Calculated properties

C12H14Cl2N2 [Pnnm] by r²SCAN+rVV10 → VB1–VB2 splitting 0.00 eV
monoclinic AuKO8S2 [C2/c, #15] by r2SCAN → 11 component of the elastic stiffness tensor in Voigt notation 68.0 GPa, 12 component of the elastic stiffness tensor in Voigt notation 7.3 GPa, 13 component of the elastic stiffness tensor in Voigt notation 16.7 GPa, 22 component of the elastic stiffness tensor in Voigt notation 31.4 GPa, 23 component of the elastic stiffness tensor in Voigt notation 8.5 GPa, 33 component of the elastic stiffness tensor in Voigt notation 89.5 GPa
monoclinic Ca2F8Rh [C2/m, #12] by r²SCAN shifted to the HSE06 gap → calculated absorption onset relative to the band gap 0.05 eV, direct absorption edge (α = 10 μm⁻¹) 2.37 eV, direct optical absorption coefficient α at λ = 589 nm 0.00 per μm, ideal PCE at 0.5 μm absorber thickness (direct transitions only) 6.7 %
monoclinic BaMg3O14P4 [P2_1/c, #14] by r2SCAN → avg. Bader vol. (Ba) 23.8 Å³, avg. Bader vol. (Mg) 4.8 Å³, avg. Bader vol. (P) 2.8 Å³, avg. Bader vol. (O) 15.2 Å³